Calculated properties

| Compound | Case | Functional | Remark | Effective correlation energy U (charge -2) [eV] | Effective correlation energy U (charge -3) [eV] |
|---|---|---|---|---|---|
| vacant Si site near the interface of SiO$_2$ on 4H-SiC(1$\bar{1}$00) | in 4H-SiC, 3.7 Å from interface 1, site coordinated by 4 C | r2SCAN | one site in one model; the same calculation in HSE06 missed its lab check | 0.62 | 0.45 |